Ba2InO3F [P4/nmm] (ε_biax = +2% in the (001) plane, all other strains zero) was studied in r²SCAN (remark: without LO-TO splitting), where its highest optical phonon frequency at Γ equals 553 1/cm.